r2SCAN+D3(BJ) run on TaPt2S2Se4 (P3m1, trigonal), neutral S antisite on the Se site (S_Se) (site 2 of 4), supercell of 36 atoms finished: density of states N(E) averaged over approximately EF ± 0.4 eV = 0.234 states/eV per atom